At the AM05 level, a neutral Al antisite on the Ga site (Al_Ga) (site 2 of 2) in ordered Ga0.75Al0.25As in Pmm2 (32-atom cell, from the pure elements) (remark: doubtful: it includes the strain energy of another functional's geometry) shows a defect formation energy of -0.14 eV.
According to BEEF-vdW, a neutral O vacancy (V_O) (site 3 of 3) in ordered Hf0.75Zr0.25O2 in C2/m (36-atom cell, from the pure elements) (remark: doubtful: it includes the strain energy of another functional's geometry) has a defect formation energy of 6.94 eV.
At the HSE06 level, a neutral Mg vacancy (V_Mg) in MgBaSi in Pnma (24-atom cell, from the pure elements) (remark: doubtful: it includes the strain energy of another functional's geometry) shows a defect formation energy of 2.07 eV.
At the MACE-MPA-0 (machine-learned potential) level, a neutral Cs vacancy (V_Cs) in RhKCs2F6 in Fm-3m (40-atom cell, from the pure elements) shows a defect formation energy of 3.47 eV.
At the vdW-DF3-opt2 level, a neutral Nb vacancy (V_Nb) (site 4 of 7) in ordered Ta0.0625Nb0.9375 in Cmmm (32-atom cell, Nb-rich) (remark: doubtful: it includes the strain energy of another functional's geometry) shows a defect formation energy of 3.08 eV.
According to MACE-MPA-0 (machine-learned potential), a neutral Al vacancy (V_Al) in AlLiSe2 in Pna21 (32-atom cell, from the pure elements) has a defect formation energy of 4.54 eV.
According to r²SCAN, a neutral Au vacancy (V_Au) (5-fold site) in Zn4Au3PdBa2 in P-4m2 (30-atom cell, from the pure elements) has a defect formation energy of 1.67 eV.
At the PBEsol level, a neutral Si vacancy (V_Si) (site 1 of 2) in ordered Sn0.25Ge0.25Si0.5O2 in P2 (24-atom cell, from the pure elements) shows a defect formation energy of 13.68 eV.
According to PBEsol, a neutral I vacancy (V_I) in RuI3 in P-31m (24-atom cell, I-rich) (remark: doubtful: it includes the strain energy of another functional's geometry) has a defect formation energy of 2.28 eV.
At the BLYP level, a neutral Ni antisite on the Cr site (Ni_Cr) in Ni3CrTe4 in P-43m (32-atom cell, from the pure elements) (remark: doubtful: it includes the strain energy of another functional's geometry) shows a defect formation energy of 0.26 eV.
According to PET-OMAD-S (machine-learned potential), a neutral Rh vacancy in Y3Rh2AuZn3 in P31m (27-atom cell, from the pure elements) has a defect formation energy of 1.67 eV.
According to LDA, a neutral Sb vacancy (V_Sb) in AlZr4C2Sb in P-6m2 (32-atom cell, from the pure elements) (remark: doubtful: it includes the strain energy of another functional's geometry) has a defect formation energy of 2.31 eV.
At the LDA level, a neutral La self-interstitial (La_i) in IrLa6O12 in R-3 (38-atom cell, from the pure elements) (remark: doubtful: it includes the strain energy of another functional's geometry) shows a defect formation energy of -4.65 eV.
According to SevenNet-0 (machine-learned potential), a neutral P vacancy (V_P) in Co4CaP2 in P42/mnm (28-atom cell, from the pure elements) has a defect formation energy of 3.71 eV.
According to r²SCAN, the neutral H interstitial (H_i) in BiPtBaO6 in P312 (27-atom cell, from the pure elements) has a defect formation energy of -1.76 eV.
At the r2SCAN+rVV10+SOC level, a neutral Nb self-interstitial (Nb_i) in GaNb4C2P in P-6m2 (32-atom cell, from the pure elements) (remark: doubtful: it includes the strain energy of another functional's geometry) shows a defect formation energy of 1.34 eV.
At the r²SCAN level, a neutral Pd self-interstitial (Pd_i) in Au10Pd2Ca in P-1 (26-atom cell, from the pure elements) shows a defect formation energy of 0.68 eV.
At the r2SCAN+D3(BJ) level, a neutral P antisite on the As site (P_As) in Y6As2PTe3 in P-1 (36-atom cell, from the pure elements) shows a defect formation energy of -0.19 eV.
At the r²SCAN level, a neutral Cd antisite on the S site (Cd_S) (site 1 of 4) in SnCd4S4Se in R3m (30-atom cell, from the pure elements) shows a defect formation energy of 3.50 eV.
At the r2SCAN+D4 level, a neutral In vacancy (site 3 of 4) in In4Ga3P2As5 in R3m (42-atom cell, from the pure elements) (remark: doubtful: it includes the strain energy of another functional's geometry) shows a defect formation energy of 3.37 eV.
At the LDA level, a neutral In vacancy (V_In) (site 2 of 6) in ordered In0.75Al0.25P0.625As0.375 in P1 (32-atom cell, from the pure elements) (remark: doubtful: it includes the strain energy of another functional's geometry) shows a defect formation energy of 4.11 eV.
At the PBEsol level, a neutral Au vacancy (V_Au) (13-fold site) in Ga2CuAu4 in Pbam (28-atom cell, from the pure elements) shows a defect formation energy of 0.58 eV.
According to PET-MAD-S 1.6 (machine-learned potential), a neutral Cd vacancy (V_Cd) in ordered Cd0.5Hg0.5Se0.5Te0.5 in R3m (28-atom cell, from the pure elements) has a defect formation energy of 2.51 eV.
At the LDA level, a neutral Si antisite on the P site (Si_P) in BSiPN4 in R3 (49-atom cell, from the pure elements) (remark: doubtful: it includes the strain energy of another functional's geometry) shows a defect formation energy of 0.47 eV.
According to PBEsol, a neutral Ge vacancy in CsGeBrI2 in P1 (30-atom cell, from the pure elements) (remark: doubtful) has a defect formation energy of 1.11 eV.
According to PET-OMAD-S (machine-learned potential), a neutral Lu antisite on the Ag site (Lu_Ag) in Ag4Lu in C2/m (30-atom cell, Ag-rich) has a defect formation energy of 0.96 eV.
According to r²SCAN, a neutral Ag interstitial in Mg4Pt2Ag in R-3m (28-atom cell, from the pure elements) has a defect formation energy of -0.03 eV.
According to MS-PBEl, a neutral Pt vacancy (V_Pt) (site 2 of 3) in Pt5RhY2 in Pbam (32-atom cell, from the pure elements) (remark: doubtful: it includes the strain energy of another functional's geometry) has a defect formation energy of 1.93 eV.
At the LDA level, a neutral As vacancy (V_As) (site 2 of 2) in PbCuAsS3 in Pmn21 (24-atom cell, from the pure elements) (remark: doubtful: it includes the strain energy of another functional's geometry) shows a defect formation energy of 2.62 eV.
At the MACE-MPA-0 (machine-learned potential) level, a neutral Al-on-Co antisite (6-fold site) in Co2Al5 in P63/mmc (28-atom cell, Co-rich) shows a defect formation energy of 3.96 eV.
At the optB86b-vdW level, a neutral Ge vacancy (site 1 of 2) in Ge2HfTiO6 in R3m (40-atom cell, from the pure elements) (remark: doubtful: it includes the strain energy of another functional's geometry) shows a defect formation energy of 2.99 eV.
According to r²SCAN, a neutral Tl antisite on the Ag site (Tl_Ag) in Tl2AgPdCl6 in Fm-3m (40-atom cell, from the pure elements) has a defect formation energy of -0.44 eV.